First-principles data

Compound	Symmetry	Case	Theory	Result
B3 In1 P4	#160	at 3 GPa	BLYP	DOS near E_F (about ±0.2 eV) 0.224 states/eV per atom
N1 V1	#194	+1% biaxial strain in the (0001) plane, other dimensions held	DFT-PBEsol	DOS near E_F (about ±0.2 eV) 0.412 states/eV per atom; mean magnitude of the group velocity on the Fermi surface 2.830 10⁵ m/s; elastic strain energy 4.184 meV per atom; mean in-plane stress σ_∥ (positive = tensile) 8.040 GPa